DFT results

compound	system	method	remark	result
SiH2Cl adsorbed on Ru/Si-terminated CsCl-type RuSi(110) precovered with 2.1 tmm per nm²	0.97 nm² cell, tmm: trimethylenemethane	RPBE//rev-vdW-DF2	the same calculation in rev-vdW-DF2 missed its lab check on clean surfaces	formation energy taking SiH4(g), HCl(g) and H2(g) as reference states -1.51 eV; coverage-induced change in adsorption energy from the clean surface (positive if weaker) 0.00 eV
Al(iPr-amd)(C2H5) adsorbed on Al/Cu-terminated η2-CuAl(001) (axes b < c < a)	iPr-amd: N,N'-diisopropylacetamidinate	rev-vdW-DF2	this method missed its lab check	formation energy (reference phases: Al(s), CH4(g), NH3(g), H2(g)) 5.12 eV
OH* on PF3-precovered Mo(110), 3.6 PF3 nm⁻²	1.12 nm² cell	r²SCAN+rVV10//rev-vdW-DF2	the same calculation in rev-vdW-DF2 missed its lab check on clean surfaces	formation energy relative to H2O(g) and H2(g) -1.69 eV; coverage-induced change in adsorption energy from the clean surface (positive if weaker) -0.13 eV
atomic Al adsorbed on Ru(0001) precovered with 13.8 Al per nm²	1.02 nm² cell	optB88-vdW//rev-vdW-DF2	the same calculation in rev-vdW-DF2 missed its lab check on clean surfaces; the surface itself rearranges	formation energy against Al(s) -0.28 eV; coverage-induced change in adsorption energy from the clean surface (positive if weaker) 0.60 eV
H_i in the interface region of Al2O3 on In-terminated InP(001)	4.4 Å into the amorphous Al2O3 from interface 1, the upper cation-terminated (001) face of InP against Al2O3, bonded to 1 O at charge +1, bonded to 2 Al at charge -1, Fermi level at the VBM of InP, against H2 molecules	HSE	one site in one model; not checked against measurements	formation energy (q = 0) 2.32 eV; formation energy (q = -1) 2.92 eV
interstitial O near the interface of amorphous ZrO2 on amorphous SiO2	0.6 Å into the amorphous ZrO2 from interface 1, bonded to 2 O at charge +2, bonded to 2 Si + 1 Zr at charge -2, Fermi level at the VBM of amorphous ZrO2, against O2 molecules	r²SCAN	one site in one model; includes a wider rearrangement of the stack; the defect moves or rebonds away from this site; not converged with the cell's size; its depth differs with its charge; not checked against measurements	formation energy (q = -1) 1.99 eV
adsorbed CH3CHCH3 on Ni–Si-terminated NiSi(010) (lattice constants ordered b < a < c)	-	RPBE//rev-vdW-DF2	the same calculation in rev-vdW-DF2 missed its lab check	formation energy relative to CH4(g) and H2(g) 2.00 eV
adsorbed SiH3 on Si-terminated Mo3Si(110) carrying 7.4 pre-adsorbed Br per nm²	1.35 nm² cell	rev-vdW-DF2	this method missed its lab check on clean surfaces; the layer rearranges into a higher form than its reference, and a lower one may exist; an adsorbed state may be short-lived	formation energy relative to SiH4(g) and H2(g) 0.29 eV; coverage-induced change in adsorption energy from the clean surface (positive if weaker) 1.47 eV
atomic Si adsorbed on Si-terminated tetragonal WSi2(112) precovered with 12.1 O per nm²	1.24 nm² cell	r²SCAN+rVV10//rev-vdW-DF2	the same calculation in rev-vdW-DF2 missed its lab check on clean surfaces; the surface itself rearranges; the layer rearranges into a higher form than its reference, and a lower one may exist; may include a further rebuilding of the surface	formation energy relative to SiH4(g) and H2(g) 0.12 eV; coverage-induced change in adsorption energy from the clean surface (positive if weaker) 0.18 eV
S_O near the interface of monolayer MoS2 capped with amorphous HfO2	0.9 Å into the amorphous HfO2 from interface 2, at a site bonded to 3 Hf, Fermi level at the VBM of monolayer MoS2, against orthorhombic S8 and O2 molecules	r²SCAN+rVV10	one site in one model; not checked against measurements	formation energy (q = 0) 2.65 eV
BOC(CF3)(CHC(CF3)(O))/Rh(100)	-	optB88-vdW//rev-vdW-DF2	the same calculation in rev-vdW-DF2 missed its lab check	E_f vs. BH3(g), H2O(g), CH4(g), HF(g) and H2(g) 5.29 eV
O_i in the interface region of Al2O3 on As-terminated In0.5Ga0.5As(001)	2.9 Å into the amorphous Al2O3 from interface 1, the upper As-terminated (001) face of In0.5Ga0.5As against Al2O3, bonded to 3 Al at charge -2, Fermi level at the VBM of In0.5Ga0.5As, against O2 molecules	HSE	one site in one model; includes a wider rearrangement of the stack; the defect moves or rebonds away from this site; not converged with the cell's size; not checked against measurements	formation energy (q = -2) -2.36 eV
cyclo-CH(SiI)CHCHCHCH/Ti5Si3(0001) (Si/Ti termination)	-	r²SCAN+rVV10//rev-vdW-DF2	the same calculation in rev-vdW-DF2 missed its lab check; run without spin, with rev-vdW-DF2's change with spin added; the program warned about an electronic state; some starts fell apart, so it may be short-lived	E_f (vs. HI(g), SiH4(g), CH4(g), H2(g)) 3.31 eV
SiH2N(C(CH3)(NCH3))(CH3) adsorbed on Co/Si-terminated CoSi2(110)	-	r²SCAN+rVV10//rev-vdW-DF2	the same calculation in rev-vdW-DF2 missed its lab check	E_f (vs. CH4(g), NH3(g), SiH4(g), H2(g)) 2.34 eV
Zr(CH3O)(MeCp)2(CH2) adsorbed on Al-terminated D023-ZrAl3(110)	-	RPBE//rev-vdW-DF2	the same calculation in rev-vdW-DF2 missed its lab check	formation energy (reference phases: Zr(s), CH4(g), H2O(g), H2(g)) 13.60 eV
near-interface V_O in an Al2O3/SiO2/Si(001) heterostructure	2.2 Å into the amorphous SiO2 from interface 3, the second interface of SiO2 with Al2O3, at a site bonded to 1 Al + 1 Si, Fermi level at the VBM of Si, against O2 molecules	HISS	one site in one model; not checked against measurements	formation energy (q = +2) 6.80 eV; formation energy (q = +1) 6.94 eV; formation energy (q = 0) 5.71 eV
interstitial O near the interface of Al2O3 on Ga-terminated GaAs(001)	2.4 Å into the GaAs from interface 2, the lower cation-terminated (001) face of GaAs against Al2O3, bonded to 1 As + 1 Ga at charge 0, bonded to 4 Ga at charge -2, Fermi level at the VBM of GaAs, against O2 molecules	HSE	one site in one model; its depth differs with its charge; not checked against measurements	formation energy (q = -1) 1.45 eV; formation energy (q = -2) 1.59 eV
F at an interstitial site in amorphous Ga-Zn oxide (Ga:Zn = 2:1 at. ratio)	mean over sites, Fermi level at the conduction band minimum, against ½F2	HSE	a learned potential made the glass; not checked against measurements	defect formation energy, q = -1 -3.59 eV
near-interface P vacancy in a pseudomorphic In0.5Ga0.5P/GaAs(001) heterostructure	3.5 Å into the In0.5Ga0.5P from interface 1, at a site bonded to 2 Ga + 2 In, Fermi level at the VBM of GaAs, against black P	HISS	one site in one model; not checked against measurements	formation energy (q = +1) 2.35 eV; formation energy (q = 0) 3.40 eV; formation energy (q = -1) 4.60 eV
atomic Al adsorbed on Al/Rh-terminated RhAl(110) precovered with 5.9 P per nm²	1.01 nm² cell	r²SCAN+rVV10//rev-vdW-DF2	the same calculation in rev-vdW-DF2 missed its lab check on clean surfaces; the surface itself rearranges	formation energy against Al(s) -0.81 eV; coverage-induced change in adsorption energy from the clean surface (positive if weaker) -0.26 eV
interstitial O near the Ge(001)/GeO2 interface	1.2 Å into the Ge from interface 1, bonded to 2 Ge at charge 0, bonded to 2 Ge at charge -2, Fermi level at the VBM of Ge, against O2 molecules	HSE	one site in one model; its rebonding leaves an atom further out short of a bond; not converged with the cell's size; its depth differs with its charge; not checked against measurements	formation energy (q = -2) -0.02 eV
nitrogen substituting for oxygen near the interface of amorphous Al2O3 on amorphous InGa3Zn2O8	1.1 Å into the amorphous InGa3Zn2O8 from interface 1, at a site bonded to 2 Ga + 1 In, Fermi level at the VBM of amorphous InGa3Zn2O8, against N2 molecules and O2 molecules	r²SCAN	one site in one model; includes a wider rearrangement of the stack; not converged with the cell's size; not checked against measurements	formation energy (q = +3) 0.60 eV; formation energy (q = +2) 1.69 eV; formation energy (q = +1) 3.18 eV
interstitial hydrogen close to the interface of SiO2 with the (001) face of silicon (model 2)	1.4 Å into the Si from interface 1, bonded to 2 Si at charge +1, bonded to 1 Si at charge -1, Fermi level at the VBM of Si, against H2 molecules	HSE	one site in one model; not checked against measurements	formation energy (q = +1) 0.14 eV
adsorbed AlH(CH3) on Al-terminated Al3Ta(110) carrying 17.9 pre-adsorbed Ta per nm²	1.4 nm² cell	optB88-vdW//rev-vdW-DF2	the same calculation in rev-vdW-DF2 missed its lab check on clean surfaces; an adsorbed state may be short-lived	formation energy from bulk Al and gaseous CH4 -1.79 eV; coverage-induced change in adsorption energy from the clean surface (positive if weaker) -1.75 eV
interstitial O near the Si(001)/HfSiO4 interface	0.8 Å into the Si from interface 2, the lower (001) face of Si against HfSiO4, bonded to 2 Si at charge 0, bonded to 1 Hf + 1 Si at charge -2, Fermi level at the VBM of Si, against O2 molecules	r²SCAN	one site in one model; its depth differs with its charge; not checked against measurements	formation energy (q = -1) -1.61 eV
Si_C near the SiO2/4H-SiC polar-face interfaces (model 3)	0.5 Å into the 4H-SiC from interface 2, the C face, (000-1), of 4H-SiC against SiO2, at a site bonded to 4 Si, Fermi level at the VBM of 4H-SiC, against Si and graphite	HSE	one site in one model; not converged with the cell's size; not checked against measurements	formation energy (q = +2) 2.88 eV
interstitial H near the interface of amorphous HfO2 on amorphous In2O3	0.6 Å into the amorphous In2O3 from interface 1, bonded to 1 O at charge +1, bonded to 2 Hf + 1 In at charge -1, Fermi level at the VBM of amorphous In2O3, against H2 molecules	HISS	one site in one model; its depth differs with its charge; not checked against measurements	formation energy (q = +1) -3.62 eV
amorphous indium gallium zinc oxide (In:Ga:Zn = 4:1:1 in atomic ratio) with interstitial oxygen	at a site where it rests at charge 0 as a peroxide ion, with O bonded to Zn at 2.01 Å, In at 2.21 Å, In at 2.65 Å, and O bonded to In at 2.20 Å, In at 2.26 Å, Fermi level at the conduction band minimum, against ½O2	DD-PBE0	a learned potential made the glass; not checked against measurements, and a related check on crystals missed; one site in one model	defect formation energy, q = -2 -1.29 eV
O vacancy near the interface of amorphous SiO2 on monolayer MoS2	6.5 Å into the amorphous SiO2 from interface 2, at a site bonded to 2 Si, Fermi level at the VBM of monolayer MoS2, against O2 molecules	r²SCAN+rVV10	one site in one model; not checked against measurements	formation energy (q = 0) 5.50 eV
CH3NCH adsorbed on Al-terminated Ni2Al3(10-11)	-	rev-vdW-DF2	this method missed its lab check	formation energy taking CH4(g), NH3(g) and H2(g) as reference states 0.90 eV
O vacancy near the interface of amorphous Al2O3 on monolayer MoS2	2.6 Å into the amorphous Al2O3 from interface 2, at a site bonded to 3 Al, Fermi level at the VBM of monolayer MoS2, against O2 molecules	HISS	one site in one model; a nearby site is lower; a lower state of another sort isn't counted; not converged with the cell's size; a lower structure may be missing; not checked against measurements	formation energy (q = +2) 2.24 eV
interstitial C near the interface of Al2O3 on 4H-SiC(0001)	1.7 Å into the 4H-SiC from interface 2, the C face, (000-1), of 4H-SiC against Al2O3, bonded to 2 C at charge +2, bonded to 2 C + 1 Si at charge -2, Fermi level at the VBM of 4H-SiC, against graphite	HISS	one site in one model; includes a wider rearrangement of the stack; the defect moves or rebonds away from this site; not converged with the cell's size; not checked against measurements	formation energy (q = +2) -0.11 eV; formation energy (q = +1) 1.49 eV; formation energy (q = 0) 2.55 eV; formation energy (q = -1) 4.43 eV; formation energy (q = -2) 7.59 eV